α-cristobalite SiO₂(101) surface with 4.9 single silanol groups per nm², band of the antisymmetric Hf-Cl stretch of Cl bonded to Hf (mixed with the torsion of OH bonded to Si; one mode per cell) at the reacting site before the step O-HfCl3* + H → O-HfCl2* + HCl (earlier: HfCl4 binds at O-H and loses Cl as HCl), 1.6 nm² supercell by DFT (PBEsol) => avg. bond length (stretching bonds) 2.368 Å
β-Si3N4(0001) with 6.0 OH and 6.0 NH per nm², band of the Si-O stretch of OH bonded to Si (3 modes per cell) at the reacting site after the step O-H* + Hf(NMe2)4 → O-Hf(NMe2)3* + HNMe2, 1.5 nm² cell by DFT (PBEsol) (remark: the product may have lower forms) => avg. bond length (stretching bonds) 1.641 Å
clean Si(111)-(2×2) adatom surface, band of the antisymmetric Ge-H stretch of GeH3 bonded to Si (4 modes per cell) at the reacting site after the step Ge2H6(g) → GeH3* + GeH3* (at an adatom and the nearest rest atom (bare Si and bare Si)), 1.5 nm² supercell by rev-vdW-DF2 (remark: the product may have lower forms) => avg. bond length (stretching bonds) 1.543 Å